crystal & symmetry & system & theory & remark & result \\
\hline
4H-SiC & P6$_3$mc & Gd$_{\mathrm{Si}}$ center, 4H polytype, quasi-cubic (k) Si site, charge -1, no free-carrier scattering, 1e20 defects/cm³, averaged over directions & HSE06 (partly with r2SCAN force constants) + T-matrix and Boltzmann transport & the same calculation in r2SCAN missed its lab check on dopants that give free carriers; the defect's scattering is probably a little low; from a small supercell, whose images affect the defect strongly & lattice thermal conductivity κ$_L$ at 300 K including only the force-constant perturbation of the defect 198 W/m-K \\
beta-Si3N4 & P63/m & C on Si's site, neutral, 1e20 defects/cm³, averaged over directions & PBEsol (partly with r2SCAN force constants) + T-matrix and Boltzmann transport & the same calculation in r2SCAN missed its lab check; this method makes the pure crystal's conductivity far too high & lattice thermal conductivity (T = 300 K, boundary mean free path Λ$_b$ = 20 nm) 19.9 W/m-K; lattice thermal conductivity (T = 300 K, boundary mean free path Λ$_b$ = 100 nm) 45.3 W/m-K; lattice thermal conductivity (T = 300 K, boundary mean free path Λ$_b$ = 1000 nm) 89.4 W/m-K \\
wurtzite AlN & P63mc & As on Al's site, neutral, 1e20 defects/cm³, averaged over directions & r2SCAN + T-matrix and Boltzmann transport & this method missed its lab check & κ$_L$ (300 K, defect mass perturbation only) 184 W/m-K; lattice thermal conductivity κ$_L$ at 300 K including only the force-constant perturbation of the defect 153 W/m-K \\
ZnInGaO$_4$ & R3m & N$_{\mathrm{O}}$ center, ordered model, (3 Ga + 1 Zn)-coordinated O site, charge -1, no free-carrier scattering, 1e20 defects/cm³, averaged over directions & HSE06 (partly with r2SCAN force constants) + T-matrix and Boltzmann transport & the same calculation in r2SCAN missed its lab check on dopants that give free carriers; the real, disordered material conducts heat much less well & κ$_L$ (300 K, defect mass perturbation only) 25.4 W/m-K \\
C & Fd-3m & interstitial Na, charge +1, no free-carrier scattering, 1e20 defects/cm³ & HSE06 (partly with r2SCAN force constants) + T-matrix and Boltzmann transport & the same calculation in r2SCAN missed its lab check on dopants that give free carriers; from a small supercell, whose images affect the defect strongly & lattice thermal conductivity (T = 300 K, boundary mean free path Λ$_b$ = 20 nm) 56.6 W/m-K; lattice thermal conductivity (T = 300 K, boundary mean free path Λ$_b$ = 100 nm) 134 W/m-K; lattice thermal conductivity (T = 300 K, boundary mean free path Λ$_b$ = 1000 nm) 265 W/m-K \\
monoclinic Ga$_2$O$_3$ & - & oxygen vacancies, threefold (two tetrahedral Ga neighbors) O site, neutral, 1e20 defects/cm³, averaged over directions & HSE06 (partly with r2SCAN force constants) + T-matrix and Boltzmann transport & the same calculation in r2SCAN missed its lab check; a lower structure may have been missed; this charge state may not be the stable one & lattice thermal conductivity (T = 300 K, boundary mean free path Λ$_b$ = 20 nm) 5.20 W/m-K; lattice thermal conductivity (T = 300 K, boundary mean free path Λ$_b$ = 100 nm) 8.17 W/m-K; lattice thermal conductivity (T = 300 K, boundary mean free path Λ$_b$ = 1000 nm) 12.2 W/m-K \\
cubic BAs & F-43m & Al$_{\mathrm{i}}$ center, charge +1, no free-carrier scattering, 1e20 defects/cm³ & HSE06 (partly with r2SCAN force constants) + T-matrix and Boltzmann transport & the same calculation in r2SCAN missed its lab check on dopants that give free carriers; rough, as its electronic state depends on the k-points; the force constants are rough & lattice thermal conductivity κ$_L$ at 300 K with the defect modeled as a massless force-constant perturbation 141 W/m-K \\
diamond cubic Si & - & B$_{\mathrm{i}}$ center, charge +1, no free-carrier scattering & PBEsol (partly with r2SCAN force constants) + T-matrix and Boltzmann transport & the same calculation in r2SCAN missed its lab check on dopants that give free carriers; from a small supercell, whose images affect the defect strongly & κ$_{lat}$(300 K) at a defect concentration of 1×10¹⁷ cm⁻³ 131 W/m-K; lattice thermal conductivity at 300 K for a defect concentration of 1 × 10¹⁸ cm⁻³ 130 W/m-K; κ$_{lat}$(300 K) at a defect concentration of 1×10¹⁹ cm⁻³ 124 W/m-K; κ$_L$ at 300 K with 1 × 10²⁰ defects/cm³ 94.8 W/m-K; κ$_{lat}$(300 K) at a defect concentration of 1×10²¹ cm⁻³ 54.5 W/m-K \\
ZB GaAs & - & gallium vacancies, charge -3, no free-carrier scattering, 1e20 defects/cm³ & r2SCAN + T-matrix and Boltzmann transport & this method missed its lab check on dopants that give free carriers; the defect's scattering is probably a little low; the change in the bonds probably reaches beyond the atoms calculated; a lower structure may have been missed; this charge state may not be the stable one & lattice thermal conductivity (T = 300 K, boundary mean free path Λ$_b$ = 20 nm) 4.76 W/m-K; lattice thermal conductivity (T = 300 K, boundary mean free path Λ$_b$ = 100 nm) 8.14 W/m-K; lattice thermal conductivity (T = 300 K, boundary mean free path Λ$_b$ = 1000 nm) 12.8 W/m-K \\
cubic InP & F-43m & Sb$_{\mathrm{In}}$ center, charge +2, no free-carrier scattering, 1e20 defects/cm³ & r2SCAN + T-matrix and Boltzmann transport & this method missed its lab check on dopants that give free carriers; the defect's scattering is probably a little low & lattice thermal conductivity (T = 300 K, boundary mean free path Λ$_b$ = 20 nm) 4.15 W/m-K; lattice thermal conductivity (T = 300 K, boundary mean free path Λ$_b$ = 100 nm) 10.2 W/m-K; lattice thermal conductivity (T = 300 K, boundary mean free path Λ$_b$ = 1000 nm) 23.7 W/m-K \\
zinc-blende Ge$_{0.5}$Si$_{0.5}$ & - & Mg$_{\mathrm{i}}$ center, ordered model, charge +2, no free-carrier scattering & PBEsol (partly with r2SCAN force constants) + T-matrix and Boltzmann transport & the same calculation in r2SCAN missed its lab check on dopants that give free carriers; the real, disordered material conducts heat much less well & κ$_{lat}$(300 K) at a defect concentration of 1×10¹⁷ cm⁻³ 109 W/m-K; lattice thermal conductivity at 300 K for a defect concentration of 1 × 10¹⁸ cm⁻³ 108 W/m-K; κ$_{lat}$(300 K) at a defect concentration of 1×10¹⁹ cm⁻³ 102 W/m-K; κ$_L$ at 300 K with 1 × 10²⁰ defects/cm³ 74.3 W/m-K; κ$_{lat}$(300 K) at a defect concentration of 1×10²¹ cm⁻³ 35.5 W/m-K \\
zinc-blende GaP & - & Mg$_{\mathrm{Ga}}$ center, charge -1, no free-carrier scattering, 1e20 defects/cm³ & HSE06 (partly with r2SCAN force constants) + T-matrix and Boltzmann transport & the same calculation in r2SCAN missed its lab check on dopants that give free carriers & κ$_L$ (300 K, defect mass perturbation only) 82.4 W/m-K \\
wurtzite GaN & P63mc & Fe on Ga's site, charge +1, 4 unpaired electrons, no free-carrier scattering, 1e20 defects/cm³, averaged over directions & r2SCAN + T-matrix and Boltzmann transport & this method missed its lab check on dopants that give free carriers; leaves out scattering by the defect's spin or reorientation; sensitive to a small gap between the defect's levels & κ$_L$ (300 K, defect mass perturbation only) 222 W/m-K \\
zinc-blende AlAs & F-43m & vacancy on Al's site, charge -3, no free-carrier scattering, 1e20 defects/cm³ & r2SCAN + T-matrix and Boltzmann transport & this method missed its lab check on dopants that give free carriers; the defect's scattering is probably a little low; the change in the bonds probably reaches beyond the atoms calculated; a lower structure may have been missed; this charge state may not be the stable one & lattice thermal conductivity (T = 300 K, boundary mean free path Λ$_b$ = 20 nm) 6.13 W/m-K; lattice thermal conductivity (T = 300 K, boundary mean free path Λ$_b$ = 100 nm) 11.4 W/m-K; lattice thermal conductivity (T = 300 K, boundary mean free path Λ$_b$ = 1000 nm) 19.2 W/m-K \\
B1 MgO & - & Sn$_{\mathrm{Mg}}$ center, charge +2, no free-carrier scattering, 1e20 defects/cm³ & HSE06 (partly with r2SCAN force constants) + T-matrix and Boltzmann transport & the same calculation in r2SCAN missed its lab check on dopants that give free carriers & κ$_L$ (300 K, defect mass perturbation only) 44.3 W/m-K \\
sapphire (Al$_2$O$_3$) & - & Cu$_{\mathrm{i}}$ center, charge +1, no free-carrier scattering, 1e20 defects/cm³, averaged over directions & PBEsol (partly with r2SCAN force constants) + T-matrix and Boltzmann transport & the same calculation in r2SCAN missed its lab check on dopants that give free carriers; the defect's scattering is probably a little low; rough, as an atom is too loosely held to be harmonic & lattice thermal conductivity (T = 300 K, boundary mean free path Λ$_b$ = 20 nm) 10.6 W/m-K; lattice thermal conductivity (T = 300 K, boundary mean free path Λ$_b$ = 100 nm) 16.7 W/m-K; lattice thermal conductivity (T = 300 K, boundary mean free path Λ$_b$ = 1000 nm) 24.2 W/m-K \\
diamond-cubic Ge & Fd-3m & Y$_{\mathrm{Ge}}$ center, charge -1, Y relaxed off the site, no free-carrier scattering, 1e20 defects/cm³ & PBEsol (partly with r2SCAN force constants) + T-matrix and Boltzmann transport & the same calculation in r2SCAN missed its lab check on dopants that give free carriers; from a small supercell, whose images affect the defect strongly; the host's gap nearly or wholly closes in this functional; rough, as an atom is too loosely held to be harmonic; rough, as it relaxed to another structure than r2SCAN's; that move may be an artifact of one k-point; rough, as its distortion may be an artifact of one k-point & κ$_L$ (300 K, defect mass perturbation only) 49.1 W/m-K; lattice thermal conductivity κ$_L$ at 300 K including only the force-constant perturbation of the defect 16.1 W/m-K \\
monoclinic HfO2 & P21/c & In on Hf's site, charge -1, no free-carrier scattering, 1e20 defects/cm³, averaged over directions & HSE06 (partly with r2SCAN force constants) + T-matrix and Boltzmann transport & the same calculation in r2SCAN missed its lab check on dopants that give free carriers; the host's anharmonic force constants fit less well than usual & κ$_L$ (300 K, defect mass perturbation only) 12.8 W/m-K \\
B4 ZnO & - & P$_{\mathrm{Zn}}$ center, charge +3, no free-carrier scattering, 1e20 defects/cm³ & r2SCAN + T-matrix and Boltzmann transport & this method missed its lab check on dopants that give free carriers; the defect's scattering is probably a little low & in-plane (⊥ c) lattice thermal conductivity at 300 K 22.5 W/m-K; κ$_L$ ∥ c at 300 K 24.3 W/m-K \\
wurtzite InN & - & As$_{\mathrm{In}}$ center, charge +2, no free-carrier scattering, 1e20 defects/cm³ & r2SCAN + T-matrix and Boltzmann transport & this method missed its lab check on dopants that give free carriers; the defect's scattering is probably a little low & in-plane (⊥ c) lattice thermal conductivity at 300 K 62.0 W/m-K; κ$_L$ ∥ c at 300 K 65.3 W/m-K \\